Calculated properties

Formula, System, Method, Remark, Result
amorphous Ga-Zn oxide (Ga:Zn = 5:1), "O atom (neighbours Ga at 1.84 Å (which has 5 O), Ga at 1.89 Å (3 O), Zn at 1.97 Å (5 O); 3.1 Å from the defect) at an O vacancy holding one H (charge 0; as H on metal; the missing O was bonded to 2 Ga and 1 Zn; nearest metals Ga at 1.9 Å, Ga at 2.0 Å, Zn at 2.3 Å, Ga at 3.2 Å and Ga at 3.3 Å)", DFT (r2SCAN), a learned potential made the glass; it may ionize in a larger cell; this form is never the stable one in HSE06, atomic s spin population ρ_s in the PAW sphere 0.007 electrons; n_p↑ − n_p↓ within the atomic PAW sphere 0.047 electrons
amorphous In-Ga oxide (In:Ga = 1:2), "In atom (neighbours O at 2.05, 2.09, 2.10, 2.13 and 2.54 Å; nearest metal Ga at 3.08 Å; 5.06 Å from the defect) at an O vacancy (charge +1; the missing O was bonded to 3 Ga; nearest metals Ga at 2.0 Å, Ga at 2.1 Å, Ga at 2.4 Å, Ga at 2.8 Å and Ga at 3.3 Å)", LAK on r2SCAN geometries, a learned potential made the glass; this form is never the stable one in HSE06, atomic s spin population ρ_s in the PAW sphere 0.007 electrons; n_p↑ − n_p↓ within the atomic PAW sphere 0.004 electrons; local d spin magnetization in the PAW sphere 0.001 electrons
a-Ga-Zn-O (cation ratio Ga:Zn = 2:1), "Ga atom (neighbours O at 1.91, 1.91, 1.95, 2.00 and 2.08 Å; nearest metal Zn at 2.89 Å; 4.31 Å from the defect) at an O vacancy (charge +1; the missing O was bonded to 2 Ga and 1 Zn; nearest metals Ga at 1.7 Å, Ga at 1.8 Å, Zn at 2.2 Å, Zn at 3.0 Å and Ga at 3.0 Å)", LAK on r2SCAN geometries, a learned potential made the glass; this form is never the stable one in HSE06, atomic s spin population ρ_s in the PAW sphere 0.005 electrons; n_p↑ − n_p↓ within the atomic PAW sphere 0.005 electrons; local d spin magnetization in the PAW sphere 0.001 electrons
a-InGaZnO₄ obtained at a quenching rate of 270 K ps⁻¹, "O atom (neighbours Ga at 1.86 Å (which has 4 O), Zn at 1.90 Å (4 O), In at 2.10 Å (4 O); 2.7 Å from the defect) at an O vacancy (charge +1; the missing O was bonded to 2 In and 1 Zn; nearest metals Zn at 1.9 Å, In at 2.2 Å, In at 2.5 Å, Zn at 2.8 Å and Zn at 3.1 Å)", DFT (r2SCAN), a learned potential made the glass; this form is never the stable one in HSE06, atomic s spin population ρ_s in the PAW sphere 0.007 electrons; n_p↑ − n_p↓ within the atomic PAW sphere 0.055 electrons
"amorphous multicomponent oxide with In, Ga and Zn cations in a mole ratio of 2:1:1", "O atom (neighbours In at 2.09 Å (which has 6 O), In at 2.12 Å (4 O), In at 2.16 Å (5 O); 3.0 Å from the defect) at an O vacancy (charge +1; the missing O was bonded to 2 In and 1 Ga; nearest metals Ga at 1.8 Å, In at 2.1 Å, In at 2.4 Å, In at 2.8 Å and Ga at 3.4 Å)", LAK on r2SCAN geometries, a learned potential made the glass; this form is never the stable one in HSE06, atomic s spin population ρ_s in the PAW sphere 0.005 electrons; n_p↑ − n_p↓ within the atomic PAW sphere 0.061 electrons
"amorphous multicomponent oxide with In, Ga and Zn cations in a mole ratio of 1:4:1", "H atom (neighbours Zn at 1.74 Å (which has 4 O), Zn at 1.76 Å (4 O); nearest O at 2.28 and 2.42 Å) with the most spin in its sphere at interstitial H (charge 0; as H on metal; nearest metals Zn at 1.7 Å, Zn at 1.8 Å, Ga at 2.9 Å, Ga at 3.0 Å and In at 3.1 Å)", HSE06 on r2SCAN geometries, a learned potential made the glass; the structure isn't a minimum in HSE06; this form is never the stable one in HSE06, atomic s spin population ρ_s in the PAW sphere 0.226 electrons
amorphous Ga₂O₃ (a-Ga₂O₃), "Ga atom (neighbours O at 1.83, 1.85, 1.86 and 1.87 Å; nearest metal Ga at 3.09 Å; 4.55 Å from the defect) at an O vacancy (charge +1; the missing O was bonded to 3 Ga; nearest metals Ga at 1.6 Å, Ga at 1.9 Å, Ga at 2.3 Å, Ga at 3.0 Å and Ga at 3.7 Å)", LAK on r2SCAN geometries, a learned potential made the glass; this form is never the stable one in HSE06, atomic s spin population ρ_s in the PAW sphere 0.002 electrons; n_p↑ − n_p↓ within the atomic PAW sphere 0.003 electrons; local d spin magnetization in the PAW sphere 0.002 electrons
"amorphous multicomponent oxide with In, Ga and Zn cations in a mole ratio of 1:3:6", "Zn atom (neighbours O at 1.93, 1.95, 1.99 and 2.03 Å; nearest metal Zn at 2.75 Å; 4.84 Å from the defect) at an O vacancy (charge +1; the missing O was bonded to 4 Zn; nearest metals Zn at 1.9 Å, Zn at 2.0 Å, Zn at 2.8 Å, Zn at 2.9 Å and Zn at 3.2 Å)", HSE06 on r2SCAN geometries, a learned potential made the glass; this form is never the stable one in HSE06, atomic s spin population ρ_s in the PAW sphere 0.002 electrons; n_p↑ − n_p↓ within the atomic PAW sphere 0.002 electrons; local d spin magnetization in the PAW sphere 0.001 electrons